Calculated properties

Task: estimate the DD-r²SCAN result for a Be_Hf center in monoclinic HfO2 (P2_1/c) (spin state with total moment 0 μB for defect charge 0 and 1 μB for defect charge -1, metastable form of the defect at charge 0) (remark: it has rearranged away from the named sites; the same atoms are lower as another defect; one charge is never the lowest (negative U)).
Answer: (0/1-) CTL above the VBM 1.37 eV and (0/1-) CTL below the CBM 5.21 eV

Task: estimate the LAK on r²SCAN geometries result for a Ga atom (bonded to 4 O; 3.73 Å from the defect) at interstitial H (charge -1; as a hydroxyl; nearest metals Ga at 2.5 Å, Zn at 2.5 Å, In at 2.7 Å, Zn at 3.0 Å and In at 3.1 Å) in a-InGaZnO4 (low density, 5.24 g/cc) (remark: such values missed their lab check; a learned potential made the glass; it may ionize in a larger cell; metals trap two of the electrons, and in HSE06 such forms are almost never as stable as charge +1; includes a lasting rearrangement of the glass).
Answer: nuclear quadrupole coupling constant C_Q of ⁷¹Ga 14.4 MHz

Task: estimate the r²SCAN on r²SCAN+rVV10 geometries result for a C atom (bonded to H and 2 C; the 3rd highest in binding energy of 3 such; one of 2 alike) of gaseous toluene (isolated gas-phase molecule).
Answer: net Bader charge of the carbon atom in the ground state 0.02 e and final-state partial charge on C from Bader analysis, including the charge of the core hole -1.23 e

Q: What does LDA give for HfO2:Gd (Pca2₁, 6.25% cation-site substitution, 1.56% of O sites vacant for charge balance) ((001) film, +3% biaxial strain, Hf30Gd2O63 SQS cell, single domain, axis 1 = long axis, axis 3 ∥ P (fluorite reference)) (remark: not checked against measurements)?
A: The elastic constant C11 is 224 GPa, the elastic constant C22 is 349 GPa, the elastic constant C33 is 329 GPa, the elastic constant C23 is 104 GPa, the elastic constant C13 is 70 GPa and the elastic constant C12 is 60 GPa.

Q: What does G₀W₀@r²SCAN + r²SCAN relaxation energies give for interstitial Pd in Si2ON2 (Cmc21) (remark: a lower state may be missing; less sure for a partly filled d or f shell; the host's gap may be too narrow; not converged with the cell's size; not checked against measurements)?
A: The (1+/0) CTL above the VBM is 3.34 eV and the (0/2-) CTL above the VBM is 5.90 eV.

Task: estimate the transition-state theory on ωB97M(2)//PBE0-D3(BJ) with Lindemann falloff result for the gas-phase reaction AlH2(N(CH3)2) → AlH3 + CH3NCH2 (remark: the same calculation in ωB97M-V missed its lab check on main-group rates; the saddle lies below the separated products).
Answer: log10 of the rate constant in s⁻¹ at 300 °C in 100 Pa of N2 -1.7

Task: estimate the ωB97M-V//r²SCAN+rVV10 with a CCSD(T) cluster correction result for the reaction O-GaMe2* → O-Ga(CH2)* + CH4 (hydrogen transfer between ligands; following O-H* + GaMe3 → O-GaMe2* + CH4; the grafted Ga is bonded to one O and one OH of the surface) on α-cristobalite SiO2(101) surface with a single-silanol density of 4.9 nm⁻² (1.63 nm² surface cell) (remark: not checked against measurements; other bonds change too).
Answer: energy of reaction to the separated products -0.31 eV, reaction energy to the adsorbed products, before desorption -0.46 eV and ΔE_des of the gaseous product 0.15 eV

Task: estimate the r²SCAN result for RuAl (CsCl structure) Σ3 (111)[1-10] STGB containing S substituted for Al (solute concentration per unit boundary area: 3.24 nm⁻²).
Answer: nearest-neighbour S–Ru spacing (minimum) 2.30 Å, Bader charge q_B of the S impurity -0.58 e and grain boundary expansion relative to the clean boundary, measured along the boundary normal 0.03 Å